With LAK on r²SCAN geometries, we obtain for a Ga atom (bonded to 6 O; 3.13 Å from the defect) at an O vacancy (charge +2; the missing O was bonded to 3 Ga; nearest metals Ga at 2.1 Å, Ga at 2.1 Å, Ga at 2.2 Å, Ga at 3.1 Å and Ga at 3.1 Å) in Ga₂O₃ (amorphous) (remark: such values missed their lab check; a learned potential made the glass) a quadrupole interaction constant C_Q of the ⁷¹Ga nucleus of 10.3 MHz.
Calculations on a Ga atom (bonded to 4 O; 3.57 Å from the defect) at interstitial H (charge +1; as a hydroxyl; nearest metals Ga at 2.3 Å, In at 2.8 Å, Ga at 3.0 Å, Zn at 3.1 Å and Ga at 3.2 Å) in In-Ga-Zn oxide (amorphous, 1:4:1 metal atomic ratio) with r2SCAN (remark: such values missed their lab check; a learned potential made the glass; includes a lasting rearrangement of the glass) yield a quadrupole interaction constant C_Q of the ⁷¹Ga nucleus of 16.8 MHz and a quadrupole asymmetry parameter η of 0.65.
Calculations on a Ga atom (bonded to 4 O; 2.94 Å from the defect) at an O vacancy (charge +2; the missing O was bonded to 3 Ga; nearest metals Ga at 2.2 Å, Ga at 2.3 Å, Ga at 2.4 Å, Ga at 2.9 Å and Ga at 3.3 Å) in amorphous gallium zinc oxide with an atomic Ga:Zn ratio of 5:1 with HSE06 on r²SCAN geometries (remark: such values missed their lab check; a learned potential made the glass) yield a quadrupole interaction constant C_Q of the ⁷¹Ga nucleus of 15.1 MHz.
With r2SCAN, we obtain for a Ga atom (bonded to 4 O; 3.45 Å from the defect) at interstitial H (charge -1; as H on metal; nearest metals Ga at 1.5 Å, In at 2.3 Å, Ga at 2.3 Å, Ga at 3.5 Å and Ga at 3.5 Å) in amorphous indium gallium oxide with an atomic In:Ga ratio of 1:5 (remark: such values missed their lab check; a learned potential made the glass; usually not the lowest form at this charge; includes a lasting rearrangement of the glass) a quadrupole interaction constant C_Q of the ⁷¹Ga nucleus of 29.4 MHz and a quadrupole asymmetry parameter η of 0.50.
With HSE06 on r²SCAN geometries, we obtain for a Ga atom (neighbours O at 1.84, 1.89 and 1.90 Å; H at 1.55 Å; nearest metal Ga at 2.90 Å; 1.55 Å from the defect) at an O vacancy holding one H (charge +1; as H on metal; the missing O was bonded to 3 Ga; nearest metals Ga at 1.9 Å, Ga at 2.4 Å, Ga at 2.8 Å, Zn at 2.9 Å and Zn at 3.4 Å) in amorphous gallium zinc oxide with an atomic Ga:Zn ratio of 1:1 (remark: such values missed their lab check; a learned potential made the glass) a quadrupole interaction constant C_Q of the ⁷¹Ga nucleus of -27.2 MHz and a quadrupole asymmetry parameter η of 0.59.
Calculations on a Ga atom (bonded to 3 O and 1 H; to 4 O without the defect; 1.73 Å from the defect) at an O vacancy holding one H (charge -1; as H on metal; the missing O was bonded to 2 Ga and 1 Zn; nearest metals Ga at 1.8 Å, Ga at 1.9 Å, Ga at 3.1 Å, Ga at 3.1 Å and Zn at 3.3 Å) in amorphous gallium zinc oxide with an atomic Ga:Zn ratio of 2:1 with HSE06 on r²SCAN geometries (remark: such values missed their lab check; a learned potential made the glass; metals trap two of the electrons) yield a quadrupole interaction constant C_Q of the ⁷¹Ga nucleus of -24.4 MHz.
Calculations on a Ga atom (bonded to 3 O and 1 H; to 4 O without the defect; 1.74 Å from the defect) at an O vacancy holding one H (charge +1; as H on metal; the missing O was bonded to 2 Ga and 1 Zn; nearest metals Ga at 1.9 Å, Ga at 2.0 Å, Zn at 2.6 Å, Zn at 3.0 Å and Zn at 3.4 Å) in amorphous Ga-Zn oxide (Ga:Zn = 1:5) with LAK on r²SCAN geometries (remark: such values missed their lab check; a learned potential made the glass) yield a quadrupole interaction constant C_Q of the ⁷¹Ga nucleus of 22.2 MHz.
Calculations on a Ga atom (neighbours O at 1.81, 1.82 and 1.90 Å; H at 1.62 Å; nearest metal Ga at 3.15 Å; 1.62 Å from the defect) at an O vacancy holding one H (charge +1; as H on metal; the missing O was bonded to 2 In and 1 Ga; nearest metals Ga at 1.7 Å, In at 2.1 Å, In at 2.3 Å, Ga at 3.4 Å and Ga at 3.5 Å) in amorphous In-Ga oxide (In:Ga = 1:2) with LAK on r²SCAN geometries (remark: such values missed their lab check; a learned potential made the glass) yield a quadrupole interaction constant C_Q of the ⁷¹Ga nucleus of 14.3 MHz and a quadrupole asymmetry parameter η of 0.87.